compound & case & theory & remark & result \\
\hline
bare amorphous HfO2 & reaction Mo(CO)6 → MoC6O6* (in which its C bonds to the surface's O), 1.19 nm² cell & optB88-vdW//r2SCAN+rVV10 & r2SCAN+rVV10 missed its lab check on barriers; one patch of a glass that a learned potential made & ETS − EIS, with the adsorbed state as initial state (IS) 0.49 eV; apparent activation energy relative to the separated reactants -0.59 eV \\
clean (110) surface of tungsten & Mo(CO)6 adsorbed on a full inhibitor layer of (dimethylamino)dimethyl(octyl)silane (bound by SiMe2(nOct)(NMe2) → SiC11H26N* + CH3*; 1.3 per nm²), 1.48 nm² cell, gas at 10 Pa & transition-state theory on rev-vdW-DF2//r2SCAN+rVV10 & not checked against measurements; it binds more strongly between the inhibitors; with estimated vibrations & log10 of the equilibrium fractional coverage by the intact molecule at 250 °C, ignoring reactions -7.9 \\